| Formula | System | Method | Remark | log10 of the forward rate coefficient in s⁻¹ at 200 °C | log10 of the forward rate coefficient in s⁻¹ at 300 °C | log10 of the forward rate coefficient in s⁻¹ at 400 °C | log10 of the reactive sticking probability at 300 °C, assuming no blocking by the layer |
|---|---|---|---|---|---|---|---|
| CH3OH(a) → CH3(a) + OH(a) on oxygen-precovered ruthenium (10-15) at 8.9 O nm⁻² | lateral cell area: 1.35 nm² | harmonic transition-state theory on optB88-vdW//rev-vdW-DF2 | the same calculation in rev-vdW-DF2 missed its lab check on clean surfaces' barriers; the search may have missed a lower arrangement of the layer | -4.3 | -1.2 | 0.9 | -8.3 |